Simulation summary

We ran PBEsol on CdMg5O6 in Cmmm and found that its volume is 10.2 Å^3/atom.
We ran PBEsol on In2O3 in C2/m (+1% biaxial strain in the (100) plane) and found that its computed direct gap E_g,dir is 0.882 eV. Experiment gives unstrained In2O3 (bixbyite, Ia-3) a band gap of 2.9 eV.